First-principles data

Task: estimate the HSE06 result for N adsorbed on free-standing single-layer 2H-MoSe2 (remark: the same atoms are lower as another defect; such sites, shapes and spins missed their lab check).
Answer: distance from the N atom to its nearest neighbour, Se (charge +1) 1.74 Å, height of the N atom above the sheet's outer atomic plane (charge +1) 0.29 Å, Bader charge of the N atom (charge +1) -0.97 e, net spin moment (charge 0) 1 μB, distance from the N atom to its nearest neighbour, Se (charge 0) 1.76 Å and height of the N atom above the sheet's outer atomic plane (charge 0) 0.36 Å